1. gas-phase reaction GaCl2(OCH2CF3) → GaCl2 + OCH2CF3: a collision-limit estimate on r²SCAN-D4//PBE0-D3(BJ) (remark: not checked against measurements) common logarithm of an upper bound on the high-pressure-limit rate constant in s⁻¹ at 200 °C -18.3, common logarithm of an upper bound on the high-pressure-limit rate constant in s⁻¹ at 300 °C -11.6, common logarithm of an upper bound on the high-pressure-limit rate constant in s⁻¹ at 400 °C -6.9
2. gas-phase reaction WCl(NMe2)5 → W(NMe2)5 + Cl: a collision-limit estimate on ωB97M-V//PBE0-D3(BJ) (remark: not checked against measurements; the functionals disagree widely) common logarithm of an upper bound on the high-pressure-limit rate constant in s⁻¹ at 200 °C -19.3, common logarithm of an upper bound on the high-pressure-limit rate constant in s⁻¹ at 300 °C -13.0, common logarithm of an upper bound on the high-pressure-limit rate constant in s⁻¹ at 400 °C -8.6